According to r2SCAN, ZrZn3 (space group P63/mmc) (remark: metallic, and in good metals electrons carry most of the heat) has an electronic thermal conductivity from the Wiedemann–Franz law at 300 K of 22 W/(m K), a K/G of 2.62, a longitudinal acoustic velocity of 4.77 km/s, a sound velocity vT (shear mode) of 2.40 km/s, an average sound velocity of 2.69 km/s, a characteristic Debye temperature Θ of 317 K and a κph,min of 0.84 W/(m K).
According to r2SCAN, the Ba-Ag-Zn compound BaAg2Zn3 (space group No. 191) (remark: metallic, and in good metals electrons carry most of the heat) has an electronic thermal conductivity from the Wiedemann–Franz law at 300 K of 22 W/(m K), a K/G of 2.75, a longitudinal acoustic velocity of 3.47 km/s, a sound velocity vT (shear mode) of 1.72 km/s, an average sound velocity of 1.93 km/s, a characteristic Debye temperature Θ of 208 K and a κph,min of 0.50 W/(m K).
According to r2SCAN, TaMoGa (space group I4mm) (remark: metallic, and in good metals electrons carry most of the heat) has an electronic thermal conductivity from the Wiedemann–Franz law at 300 K of 16 W/(m K), a K/G of 1.94, a longitudinal acoustic velocity of 5.37 km/s, a sound velocity vT (shear mode) of 2.97 km/s, an average sound velocity of 3.31 km/s, a characteristic Debye temperature Θ of 390 K and a κph,min of 0.99 W/(m K).
According to r2SCAN, MnP-type nickel germanide (remark: metallic, and in good metals electrons carry most of the heat) has an electronic thermal conductivity from the Wiedemann–Franz law at 300 K of 67 W/(m K), a K/G of 2.10, a longitudinal acoustic velocity of 5.46 km/s, a sound velocity vT (shear mode) of 2.95 km/s, an average sound velocity of 3.29 km/s, a characteristic Debye temperature Θ of 413 K and a κph,min of 1.1 W/(m K).
According to r2SCAN, Ti2S (space group Pnnm) (remark: metallic, and in good metals electrons carry most of the heat) has an electronic thermal conductivity at 300 K from the Wiedemann–Franz law (PBEsol) of 8.7 W/(m K), a K/G of 1.70, a longitudinal acoustic velocity of 7.60 km/s, a sound velocity vT (shear mode) of 4.36 km/s, an average sound velocity of 4.84 km/s, a characteristic Debye temperature Θ of 590 K and a κph,min of 1.5 W/(m K).
At the r2SCAN level, Ni3P (trinickel phosphide) (space group No. 63) (remark: metallic, and in good metals electrons carry most of the heat) shows an electronic thermal conductivity from the Wiedemann–Franz law at 300 K of 65 W/(m K), a K/G of 2.86, a longitudinal acoustic velocity of 6.34 km/s, a sound velocity vT (shear mode) of 3.10 km/s, an average sound velocity of 3.48 km/s, a characteristic Debye temperature Θ of 470 K and a κph,min of 1.4 W/(m K).
At the r2SCAN level, CaTaGe (space group P4/nmm) (remark: metallic, and in good metals electrons carry most of the heat) shows an electronic thermal conductivity from the Wiedemann–Franz law at 300 K of 18 W/(m K), a K/G of 1.59, a longitudinal acoustic velocity of 4.12 km/s, a sound velocity vT (shear mode) of 2.41 km/s, an average sound velocity of 2.67 km/s, a characteristic Debye temperature Θ of 284 K and a κph,min of 0.63 W/(m K).
According to r2SCAN, ordered Zr0.5Ti0.5GeSb (space group No. 99) (remark: metallic, and in good metals electrons carry most of the heat) has an electronic thermal conductivity from the Wiedemann–Franz law at 300 K of 28 W/(m K), a K/G of 1.29, a longitudinal acoustic velocity of 5.43 km/s, a sound velocity vT (shear mode) of 3.35 km/s, an average sound velocity of 3.70 km/s, a characteristic Debye temperature Θ of 406 K and a κph,min of 0.92 W/(m K).